monoclinic InBAlN3 in P21
functional: PBE
cell volume per atom: 10 A^3/atom

monoclinic Y4SbO4Cl in P2/m
functional: MACE-MPA-0 (machine-learned potential)
cell volume per atom: 19 A^3/atom